First-principles data

According to r²SCAN, an O atom (bonded to 1 In, 1 Ga and 1 Zn; 3.36 Å from the defect) at an O vacancy (charge +2; the missing O was bonded to 2 Ga and 2 Zn; nearest metals Zn at 1.8 Å, Zn at 2.5 Å, Ga at 2.5 Å, Ga at 2.6 Å and Zn at 3.5 Å) in underdense amorphous InGaZnO₄ of density 5.24 g/cm³ (remark: not checked against measurements; a learned potential made the glass; includes a lasting rearrangement of the glass; without the cell's charged background, about 0.2 eV higher per unit of positive charge; with the core hole its sign may differ) has an initial-state O 1s core-level binding energy shift relative to the O average in the defect-free film of -0.07 eV and an initial-state oxygen 1s core-electron binding energy minus that of the same atom without the defect of 0.27 eV.